* Ge$_{2}$Ni$_{3}$PdSi$_{2}$ (Pm): DFT-PBEsol volume 13.2 Å³/atom
* GaAl2P3 (Cmc21), Cmc21 order with 33% unlike pairs: HSE06@PBE computed band gap 2.48 eV